Task: estimate the r²SCAN result for Zr3Ru4P4 (Immm).
Answer: average Bader volume of Zr 13.1 Å³, average Bader volume of Ru 15.6 Å³ and average Bader volume of P 16.0 Å³

Q: What does r²SCAN give for tetragonal AlPtTa<sub>2</sub> (P4mm, #99)?
A: The average Bader volume of Ta is 17.7 Å³, the average Bader volume of Pt is 21.4 Å³ and the average Bader volume of Al is 8.4 Å³.

Task: estimate the r2SCAN+rVV10 result for monoclinic C<sub>13</sub>H<sub>13</sub>N<sub>3</sub>OS (P2<sub>1</sub>, #4).
Answer: average Bader volume of C 10.1 Å³, average Bader volume of H 5.3 Å³, average Bader volume of O 17.1 Å³, average Bader volume of N 13.5 Å³ and average Bader volume of S 31.5 Å³

Q: What does r²SCAN give for ZrPt2Zn (Fm-3m)?
A: The average Bader volume of Zr is 12.0 Å³, the average Bader volume of Pt is 21.2 Å³ and the average Bader volume of Zn is 11.8 Å³.

Task: estimate the r²SCAN result for hexagonal Zn<sub>2</sub>YBaGe<sub>2</sub> (P6<sub>3</sub>/mmc, #194).
Answer: average Bader volume of Ba 29.1 Å³, average Bader volume of Y 16.5 Å³, average Bader volume of Zn 19.8 Å³ and average Bader volume of Ge 28.2 Å³

Task: estimate the r2SCAN+U result for NaYbCu2F8 (I422).
Answer: average Bader volume of Na 7.8 Å³, average Bader volume of Yb 11.4 Å³, average Bader volume of Cu 9.9 Å³ and average Bader volume of F 13.1 Å³

Task: estimate the r2SCAN+rVV10 result for orthorhombic In<sub>3</sub>RbBr<sub>4</sub> (Cmmm, #65).
Answer: average Bader volume of Rb 28.2 Å³, average Bader volume of In 32.4 Å³ and average Bader volume of Br 41.6 Å³

Q: What does r²SCAN give for monoclinic AlCu<sub>2</sub>Pd<sub>8</sub> (C2/m, #12)?
A: The average Bader volume of Pd is 15.9 Å³, the average Bader volume of Cu is 11.3 Å³ and the average Bader volume of Al is 6.7 Å³.

Task: estimate the r²SCAN result for NaEuP3O9 (P-1).
Answer: average Bader volume of Na 8.5 Å³, average Bader volume of Eu 18.2 Å³, average Bader volume of P 2.9 Å³ and average Bader volume of O 16.5 Å³

Task: estimate the r2SCAN+U result for triclinic FeMg<sub>3</sub>O<sub>4</sub> (P-1, #2).
Answer: average Bader volume of Mg 4.5 Å³, average Bader volume of Fe 9.0 Å³ and average Bader volume of O 13.5 Å³

Task: estimate the r2SCAN+rVV10 result for orthorhombic C<sub>3</sub>H<sub>5</sub>N<sub>3</sub>O<sub>2</sub> (Pna2<sub>1</sub>, #33).
Answer: average Bader volume of C 5.8 Å³, average Bader volume of H 4.4 Å³, average Bader volume of O 18.4 Å³ and average Bader volume of N 12.3 Å³

Task: estimate the r2SCAN+U+rVV10 result for monoclinic Mn<sub>5</sub>NaCl<sub>12</sub> (C2/m, #12).
Answer: average Bader volume of Na 8.6 Å³, average Bader volume of Mn 10.9 Å³ and average Bader volume of Cl 29.1 Å³